First-principles data

hexagonal Cu3Si (P63/mmc), He at an interstitial site
functional: DFT (r2SCAN)
E_bind (single He interstitial): -4.09 eV
volume change on inserting one He atom: 14.3 Å^3
ΔM_tot of the cell on adding one He atom: 0.00 μB

tetragonal W7Ta (P4/mmm), He at an interstitial site
functional: DFT (r2SCAN)
E_bind (single He interstitial): -5.73 eV
volume change on inserting one He atom: 6.3 Å^3
ΔM_tot of the cell on adding one He atom: 0.00 μB

TiP-type HfAs, He at an interstitial site
functional: DFT (r2SCAN)
remark: in a cell of 24 atoms
E_bind (single He interstitial): -2.31 eV
volume change on inserting one He atom: 6.1 Å^3

rhombohedral Ga2Zr5C3 (R-3m), He at an interstitial site
functional: DFT (r2SCAN)
E_bind (single He interstitial): -1.28 eV
volume change on inserting one He atom: 4.1 Å^3
ΔM_tot of the cell on adding one He atom: 0.00 μB

tetragonal Cu4ZrGdSi4 (P4/mmm), He at an interstitial site
functional: DFT (r2SCAN)
E_bind (single He interstitial): -3.02 eV
volume change on inserting one He atom: 8.9 Å^3
ΔM_tot of the cell on adding one He atom: 0.00 μB

HfNb5C6 (C2/m), interstitial He
functional: DFT (PBEsol)
E_bind (single He interstitial): -5.26 eV
volume change on inserting one He atom: 5.6 Å^3
ΔM_tot of the cell on adding one He atom: 0.00 μB

AlZr2N MAX phase, He at an interstitial site
functional: DFT (r2SCAN)
E_bind (single He interstitial): -2.08 eV
volume change on inserting one He atom: 5.4 Å^3
ΔM_tot of the cell on adding one He atom: 0.00 μB

rhombohedral Al4Ta2C5 (R-3m), He at an interstitial site
functional: DFT (r2SCAN)
remark: in a cell of 33 atoms
E_bind (single He interstitial): -2.01 eV
volume change on inserting one He atom: 2.8 Å^3

monoclinic GaSi3C3N (Pm), He at an interstitial site
functional: DFT (r2SCAN)
remark: in a cell of 16 atoms
E_bind (single He interstitial): -2.25 eV
volume change on inserting one He atom: 3.4 Å^3

monoclinic Zr5HfN4 (C2/m), He at an interstitial site
functional: DFT (r2SCAN)
E_bind (single He interstitial): -2.40 eV
volume change on inserting one He atom: 4.4 Å^3
ΔM_tot of the cell on adding one He atom: 0.00 μB

polar orthorhombic HfO2 (Pca21), He at an interstitial site
functional: DFT (r2SCAN)
E_bind (single He interstitial): -1.80 eV
volume change on inserting one He atom: 4.1 Å^3
ΔM_tot of the cell on adding one He atom: 0.00 μB

hexagonal Ni5Ge2 (P63cm), He at an interstitial site
functional: DFT (r2SCAN)
E_bind (single He interstitial): -2.45 eV
volume change on inserting one He atom: 7.2 Å^3
ΔM_tot of the cell on adding one He atom: 0.00 μB

B1 YS, He at an interstitial site
functional: DFT (r2SCAN)
remark: in a cell of 16 atoms
E_bind (single He interstitial): -1.81 eV
volume change on inserting one He atom: 8.0 Å^3

TiNiP (Pnma), interstitial He
functional: DFT (r2SCAN)
remark: in a cell of 24 atoms
E_bind (single He interstitial): -3.99 eV
volume change on inserting one He atom: 6.8 Å^3

orthorhombic NbZrP (Pnma), He at an interstitial site
functional: DFT (r2SCAN)
E_bind (single He interstitial): -3.44 eV
volume change on inserting one He atom: 6.3 Å^3
ΔM_tot of the cell on adding one He atom: 0.00 μB

tetragonal Rh3Mg5 (I4/mmm), He at an interstitial site
functional: DFT (r2SCAN)
remark: in a cell of 16 atoms
E_bind (single He interstitial): -2.52 eV
volume change on inserting one He atom: 11.0 Å^3